Computed values

Calculations on the gas-phase dissociative electron attachment e⁻ + SeF6 → SeF5 + F⁻ with PBE0-D3(BJ)//ωB97X-D3(BJ) (remark: not checked against measurements) yield a thermochemical threshold energy at 0 K of 0.26 eV. Calculations on a substitutional C impurity at the O site in rutile tin dioxide (charge -1, spin 1/2, about C2v symmetry, nucleus: O with 3 Sn at 2.04 to 2.11 Å, 3.0 Å from the atom with the most spin, mean of 4 alike) with HSE06 hybrid DFT yield an isotropic ¹⁷O hyperfine coupling a of -1.51 MHz, an axial ¹⁷O hyperfine coupling b (A∥ = a + 2b) of -1.48 MHz, a quadrupole coupling eQVzz/h of ¹⁷O of 6.49 MHz, a field-gradient asymmetry η of 0.33, a net spin on the atom (in its Voronoi cell) of 0.007 electrons and a net p spin on the atom (in its PAW sphere) of 0.005 electrons. Calculations on a substitutional O impurity at the N site in h-boron nitride (at the measured lattice, charge 0, spin 1/2, about Cs symmetry, nucleus: N with 3 B at 1.43 to 1.46 Å, 3.88 Å from the atom with the most spin, mean of 2 alike) with DD-PBE0 on HSE06 geometries (remark: the sign means little, as η is near 1) yield a quadrupole coupling eQVzz/h of ¹⁴N of -0.20 MHz. With r2SCAN+rVV10//rev-vdW-DF2, we obtain for CH3CH2CH2CH adsorbed on Si-terminated HfSi(210) (axes b < c < a) (remark: the same calculation in rev-vdW-DF2 missed its lab check) a formation energy (against CH4(g) and H2(g)) of 2.34 eV. Calculations on Bi5MgLa3 (space group No. 193) (r2SCAN structure) with r2SCAN meta-GGA (remark: without dispersion, so weakly bound layers or chains may lie too far apart) yield a mean Fermi velocity of 4.36 ×10⁵ m/s. Calculations on the gas-phase reaction SnH3(nPr) → SnH2 + C3H8 with ωB97M-V//PBE0-D3(BJ) (remark: not checked against measurements) yield a reaction enthalpy at 298 K of 53.3 kJ/mol, a Gibbs energy of reaction at 298 K and 1 bar of 10 kJ/mol, a Gibbs energy of reaction at 500 K and 1 bar of -19 kJ/mol and a Gibbs energy of reaction at 700 K and 1 bar of -48 kJ/mol. With B2GP-PLYP-D3(BJ)//ωB97X-D3(BJ), we obtain for cleavage of the TeCl–SiH3 bond in gas-phase Te(SiH3)Cl (remark: not checked against measurements) a bond dissociation energy at 0 K of 2.52 eV. With HSE06 on r2SCAN geometries, we obtain for an O atom (bonded to 2 In, 1 Ga and 1 Zn; 3.18 Å from the defect) at an O vacancy (charge 0; the missing O was bonded to 2 In and 2 Zn; nearest metals In at 1.7 Å, Zn at 1.9 Å, In at 2.1 Å, Zn at 2.1 Å and Ga at 3.4 Å) in amorphous InGaZnO4 of low density (5.24 g/cm³) (remark: such values missed their lab check; a learned potential made the glass) a quadrupole coupling C_Q of ¹⁷O of -2.94 MHz. With PBE0-D3(BJ)//ωB97X-D3(BJ), we obtain for the gas-phase dissociative ionization e⁻ + AlH(iBu) → AlH + iBu⁺ (rearranged) + 2 e⁻ (remark: not checked against measurements) a thermochemical threshold energy at 0 K of 8.33 eV. Calculations on one CO molecule in hydrogenated amorphous silicon nitride (SiN:H) with 20% H (modelled as Si44N62H26) (at one cell's bottleneck, centred 1.47 Å from the nearest atom of the undisturbed glass, closest contact C to H 1.99 Å, at the transition state) with r2SCAN+rVV10 (remark: the glass is a bond-switching model; for the intact gas, which may also react with the glass; what the saddle joins is unconfirmed) yield a harmonic wavenumber of the guest with the glass held still (highest mode) of 2000 cm-1, a harmonic wavenumber of the guest with the glass held still (2nd highest mode) of 420 cm-1, a harmonic wavenumber of the guest with the glass held still (3rd highest mode) of 350 cm-1, a harmonic wavenumber of the guest with the glass held still (4th highest mode) of 290 cm-1 and a harmonic wavenumber of the guest with the glass held still (5th highest mode) of 250 cm-1. Calculations on a defect pair of a substitutional Ga impurity at the Si site and a substitutional C impurity at the Si site in quartz (silica) (space group No. 154) (charge 0, spin 1/2, about C1 symmetry, nucleus: Ga with 4 O at 1.77 to 1.95 Å, part of the defect, 3.55 Å from the atom with the most spin) with HSE06 hybrid DFT yield a quadrupole coupling eQVzz/h of ⁶⁹Ga of 53.4 MHz, a field-gradient asymmetry η of 0.15 and a net spin on the atom (in its Voronoi cell) of 0.000 electrons. Calculations on a single Ru adatom on Mo(110) with Ir in a quarter of its top layer with RPBE (remark: not checked against measurements; the added element's arrangement is assumed) yield a hopping diffusion barrier in the easiest direction of 0.812 eV.